First-principles data

compound & space group & system & functional & remark & result \\
\hline
tetragonal ZrNi$_{2}$P$_{2}$ & I4/mmm & - & MACE-MPA-0 (machine-learned potential) & - & lowest optical phonon at the zone centre (negative if imaginary) 121.3 cm⁻¹ \\
KLiZnSe2 & I-4m2 & - & DFT (PBEsol) & - & lowest optical phonon at the zone centre (negative if imaginary) 77.47 cm⁻¹; mean electronic relative permittivity 5.313; mean lattice thermal conductivity at 300 K 2.080 W/(m K); lattice thermal conductivity across the c axis at 300 K 2.657 W/(m K); lattice thermal conductivity along the c axis at 300 K 0.925 W/(m K); mean lattice thermal conductivity at 300 K with a single isotope of each element 2.135 W/(m K) \\
Cd₃SSeTe & #44 & - & DFT-LDA & - & lowest optical phonon at the zone centre (negative if imaginary) 33.96 cm⁻¹ \\
monoclinic SnMo$_{2}$S$_{5}$Se & Cm & -3% biaxial strain in the (001) plane, other dimensions held & rVV10 & - & lowest optical phonon at the zone centre (negative if imaginary) 76.85 cm⁻¹ \\
trigonal Cs$_{2}$La$_{2}$SSe$_{3}$ & P3m1 & - & PET-MAD-S 1.6 (machine-learned potential) & - & lowest optical phonon at the zone centre (negative if imaginary) 32.43 cm⁻¹ \\
zircon lutetium vanadate & - & - & DFT (PBEsol) & - & lowest optical phonon at the zone centre (negative if imaginary) 93.13 cm⁻¹; mean electronic relative permittivity 4.494; long-wavelength refractive index (mean over directions) 2.120; birefringence (extraordinary less ordinary index) 0.195 \\
monoclinic Sn$_{3}$Ge$_{3}$Se$_{2}$Te$_{4}$ & Cm & - & r2SCAN+rVV10 & doubtful: the cell's symmetry or starting geometry may have kept it from a lower structure & lowest optical phonon at the zone centre (negative if imaginary) 45.50 cm⁻¹ \\
tetragonal MgCdZn$_{2}$S$_{4}$ & P$\bar{4}$2m & -1% biaxial strain in the (001) plane & DFT (PBEsol) & - & lowest optical phonon at the zone centre (negative if imaginary) 66.87 cm⁻¹ \\
orthorhombic Rb$_{2}$TlI$_{3}$ & Immm & -0.75% biaxial strain in the (001) plane & PET-OMat-S (machine-learned potential) & - & lowest optical phonon at the zone centre (negative if imaginary) 21.13 cm⁻¹ \\
rhombohedral Ga$_{2}$Al$_{3}$N$_{5}$ & R3m & at 4 GPa & DFT (PBEsol) & - & lowest optical phonon at the zone centre (negative if imaginary) 93.48 cm⁻¹; mean lattice thermal conductivity at 300 K 134.2 W/(m K); lattice thermal conductivity across the c axis at 300 K 162.8 W/(m K); mean lattice thermal conductivity at 300 K with a single isotope of each element 143.8 W/(m K) \\
orthorhombic AuSn & Pnma & - & r2SCAN meta-GGA & - & lowest optical phonon at the zone centre (negative if imaginary) 33.68 cm⁻¹ \\
AlRuPdIn & F-43m & - & DFT (PBEsol) & - & lowest optical phonon at the zone centre (negative if imaginary) 153.7 cm⁻¹ \\